First-principles data

Crystal; Symmetry; System; Method; Remark; Result
Ag2 La1; Imma; r2SCAN-optimized geometry with lattice parameters a < b < c; HSE06 hybrid DFT; -; G/A (ballistic) across (111) 0.510 ×10¹⁵ S/m²
Mo1 P1 Rh1; Pnma; relaxed using the r2SCAN functional, b the shortest axis and c the longest; LAK; -; G/A (ballistic) across (111) 0.292 ×10¹⁵ S/m²
Co1 Nb1 Si1; Pnma; relaxed using the r2SCAN functional, b the shortest axis and c the longest; LAK; -; G/A (ballistic) across (111) 0.184 ×10¹⁵ S/m²
Ag2 In1 Mg1; Fm-3m; -; r2SCAN + SOC; "not checked against measurements; the lattice has imaginary phonons at 295 K in one or more functionals"; "G/A (ballistic) across (001) 0.615 ×10¹⁵ S/m²; G/A (ballistic) across (110) 0.607 ×10¹⁵ S/m²; G/A (ballistic) across (111) 0.632 ×10¹⁵ S/m²; mean ballistic G/A, averaged over all planes 0.617 ×10¹⁵ S/m²"
Ca2Ni3Ge2; Pmma; r2SCAN structure, axes b < c < a; HSE06 hybrid DFT; -; "G/A (ballistic) across (001) 0.127 ×10¹⁵ S/m²; G/A (ballistic) across (100) 0.365 ×10¹⁵ S/m²; G/A (ballistic) across (010) 0.478 ×10¹⁵ S/m²; G/A (ballistic) across (110) 0.469 ×10¹⁵ S/m²; G/A (ballistic) across (101) 0.270 ×10¹⁵ S/m²; G/A (ballistic) across (011) 0.424 ×10¹⁵ S/m²"
Ge1 Hf2; I4/mcm; r2SCAN-relaxed structure; HSE06 hybrid DFT; -; "G/A (ballistic) across (001) 0.527 ×10¹⁵ S/m²; G/A (ballistic) across (100) 0.262 ×10¹⁵ S/m²; G/A (ballistic) across (110) 0.261 ×10¹⁵ S/m²; G/A (ballistic) across (101) 0.461 ×10¹⁵ S/m²; G/A (ballistic) across (111) 0.422 ×10¹⁵ S/m²"
Mo1 Pt1; Pmma; -; DFT (PBEsol); not checked against measurements; "G/A (ballistic) across (111) 0.894 ×10¹⁵ S/m²; mean ballistic G/A, averaged over all planes 0.814 ×10¹⁵ S/m²"
Ba2BiSb2; Immm; r2SCAN structure, axes a < b < c; r2SCAN meta-GGA; without dispersion, so weakly bound layers or chains may lie too far apart; "G/A (ballistic) across (001) 0.0584 ×10¹⁵ S/m²; G/A (ballistic) across (100) 0.211 ×10¹⁵ S/m²; G/A (ballistic) across (010) 0.438 ×10¹⁵ S/m²; G/A (ballistic) across (110) 0.307 ×10¹⁵ S/m²; G/A (ballistic) across (101) 0.194 ×10¹⁵ S/m²; G/A (ballistic) across (011) 0.353 ×10¹⁵ S/m²"
Rh1 Sb1; Pnma; relaxed using the r2SCAN functional, b the shortest axis and c the longest; HSE06 hybrid DFT; -; "G/A (ballistic) across (001) 0.347 ×10¹⁵ S/m²; G/A (ballistic) across (100) 0.336 ×10¹⁵ S/m²; G/A (ballistic) across (010) 0.378 ×10¹⁵ S/m²; G/A (ballistic) across (110) 0.377 ×10¹⁵ S/m²; G/A (ballistic) across (101) 0.362 ×10¹⁵ S/m²; G/A (ballistic) across (011) 0.381 ×10¹⁵ S/m²"
Ge3 Nb5; P6_3/mcm; r2SCAN-relaxed structure; DFT (PBEsol); -; "G/A (ballistic) across (0001) 0.319 ×10¹⁵ S/m²; G/A (ballistic) across (10-10) 0.236 ×10¹⁵ S/m²; G/A (ballistic) across (11-20) 0.236 ×10¹⁵ S/m²; G/A (ballistic) across (10-11) 0.305 ×10¹⁵ S/m²"
RhIn3; P42/mnm; r2SCAN structure; r2SCAN meta-GGA; -; "G/A (ballistic) across (001) 0.214 ×10¹⁵ S/m²; G/A (ballistic) across (100) 0.173 ×10¹⁵ S/m²; G/A (ballistic) across (110) 0.162 ×10¹⁵ S/m²; G/A (ballistic) across (101) 0.187 ×10¹⁵ S/m²; G/A (ballistic) across (111) 0.182 ×10¹⁵ S/m²"
Cs; P6_3/mmc; r2SCAN-relaxed structure; HSE06 hybrid DFT; -; "G/A (ballistic) across (0001) 0.237 ×10¹⁵ S/m²; G/A (ballistic) across (10-10) 0.231 ×10¹⁵ S/m²; G/A (ballistic) across (11-20) 0.238 ×10¹⁵ S/m²; G/A (ballistic) across (10-11) 0.230 ×10¹⁵ S/m²"
P4 Ru6 Sc1; P-6m2; r2SCAN-relaxed structure; r2SCAN + SOC; -; "G/A (ballistic) across (0001) 0.597 ×10¹⁵ S/m²; G/A (ballistic) across (10-10) 0.230 ×10¹⁵ S/m²; G/A (ballistic) across (11-20) 0.230 ×10¹⁵ S/m²; G/A (ballistic) across (10-11) 0.518 ×10¹⁵ S/m²"
D022 Al3Ta; I4/mmm; tetragonal D0_22-ordered, space group I4/mmm (No. 139); RPBE; not checked against measurements; "G/A (ballistic) across (001) 0.149 ×10¹⁵ S/m²; G/A (ballistic) across (100) 0.127 ×10¹⁵ S/m²; G/A (ballistic) across (110) 0.124 ×10¹⁵ S/m²; G/A (ballistic) across (101) 0.136 ×10¹⁵ S/m²; G/A (ballistic) across (111) 0.130 ×10¹⁵ S/m²; mean ballistic G/A, averaged over all planes 0.139 ×10¹⁵ S/m²"
CsCl-type LiAg; Pm-3m; -; LAK; not checked against measurements; "G/A (ballistic) across (001) 0.787 ×10¹⁵ S/m²; G/A (ballistic) across (110) 0.760 ×10¹⁵ S/m²; G/A (ballistic) across (111) 0.822 ×10¹⁵ S/m²; mean ballistic G/A, averaged over all planes 0.788 ×10¹⁵ S/m²"
Li5 Na1 Sn4; R3m; r2SCAN-relaxed structure; DFT (PBEsol); -; "G/A (ballistic) across (0001) 0.194 ×10¹⁵ S/m²; G/A (ballistic) across (10-10) 0.206 ×10¹⁵ S/m²; G/A (ballistic) across (11-20) 0.210 ×10¹⁵ S/m²; G/A (ballistic) across (10-11) 0.205 ×10¹⁵ S/m²"